Simulation summary

DFT-PBE run on Ag2CoSnO4 (#12), spins alternating (001) planes finished: ρ = 6.827 g/cm3, mean nearest-neighbor separation = 2.099 Å